Computed values

LDA run on HfZrN2O [I4mm] (remark: doubtful) finished: hole eff. mass (directional harmonic avg.) = 0.583 mₑ
mBJ run on PbSrTi2O6 [P4/mmm], at 2 gigapascals (remark: doubtful) finished: hole eff. mass (directional harmonic avg.) = 0.965 mₑ
PBEsol run on tetragonal SrHfO3 [I4/mcm], +0.75% uniaxial strain along [110] (remark: doubtful) finished: hole eff. mass (directional harmonic avg.) = 2.353 mₑ
mBEEF run on In4GaP4As [I-4m2] finished: hole eff. mass (directional harmonic avg.) = 0.163 mₑ
AM05 run on Ca4H6BrCl [C2/m], -3% uniaxial strain along [010] finished: hole eff. mass (directional harmonic avg.) = 0.214 mₑ
r²SCAN run on NaPbLaBr6 [P3] finished: hole eff. mass (directional harmonic avg.) = 1.175 mₑ
HLE17 run on C2H6Hg [P2_1/c], at 1.5 gigapascals finished: hole eff. mass (directional harmonic avg.) = 2.119 mₑ
vdW-DF run on C7H5IO2 [P21] finished: hole eff. mass (directional harmonic avg.) = 1.960 mₑ